Simulation summary

[PBEsol] Au2ZnSnS3Se [#1] (remark: without LO-TO splitting): highest-frequency Γ mode without LO–TO splitting = 335 cm-1
[PBEsol] Al2SnTe [#122] (remark: without LO-TO splitting): highest-frequency Γ mode without LO–TO splitting = 334 cm-1
[r2SCAN] CsK2Bi [#225] (remark: without LO-TO splitting): highest-frequency Γ mode without LO–TO splitting = 104 cm-1
[PBEsol] Hf3NbBi2P2 [P3m1] (remark: without LO-TO splitting): highest-frequency Γ mode without LO–TO splitting = 407 cm-1
[r2SCAN] CaScAu2Ga2 [#164] (remark: without LO-TO splitting): highest-frequency Γ mode without LO–TO splitting = 222 cm-1
[HSEsol] Zn3Cd2In2S8 [F222], -3.6% biaxial strain in the (001) plane (remark: without LO-TO splitting): highest-frequency Γ mode without LO–TO splitting = 355 cm-1
[r2SCAN] Hf8Fe3Ni [P422] (remark: without LO-TO splitting): highest-frequency Γ mode without LO–TO splitting = 288 cm-1
[PET-OMat-S (machine-learned potential)] TiRh2Al3 [P4/mmm] (remark: without LO-TO splitting): highest-frequency Γ mode without LO–TO splitting = 367 cm-1
[SevenNet-l3i5 (machine-learned potential)] AlAsO4 [#65] (remark: without LO-TO splitting): highest-frequency Γ mode without LO–TO splitting = 792 cm-1
[r2SCAN] Ti4MoWAl6 [#12], uniaxially strained by -0.8% along [010] (remark: without LO-TO splitting): highest-frequency Γ mode without LO–TO splitting = 363 cm-1
[PBEsol] InAl3N3P [Pm] (remark: without LO-TO splitting): highest-frequency Γ mode without LO–TO splitting = 685 cm-1
[PET-OMat-S (machine-learned potential)] Ni2Ge [#194], (11-20) biaxial strain, ε = +0.5% (remark: without LO-TO splitting): highest-frequency Γ mode without LO–TO splitting = 293 cm-1
[r2SCAN+rVV10] Mo2STe3 [#164] (remark: without LO-TO splitting): highest-frequency Γ mode without LO–TO splitting = 397 cm-1
[r2SCAN+rVV10] GeBi2Se4 [#166], P = 1.5 GPa (remark: without LO-TO splitting): highest-frequency Γ mode without LO–TO splitting = 193 cm-1
[MACE-MPA-0 (machine-learned potential)] ZnCrF6 [#148], uniaxially strained by +1.2% along [0001] (remark: without LO-TO splitting): highest-frequency Γ mode without LO–TO splitting = 565 cm-1
[PET-OMat-S (machine-learned potential)] PdRhIn2 [#225] (remark: without LO-TO splitting): highest-frequency Γ mode without LO–TO splitting = 146 cm-1